Computed values

Sr2IrO5 (space group Pna2_1, #33) by r²SCAN -> formation energy -2.1 eV/atom